First-principles data

| formula | space group | system | method | dNN(Te), site closest to fault plane [Å] | shortest interatomic distance to Te at a site far from the fault [Å] | V_rel (far from the fault) [Å^3] |
|---|---|---|---|---|---|---|
| Al | Fm-3m, No. 225 | substitutional Te on the Al site at the maximum of the generalized stacking fault energy (GSFE) curve for 1/6[11-2] slip on the (111) plane | r2SCAN | 2.904 | 2.917 | 14.1 |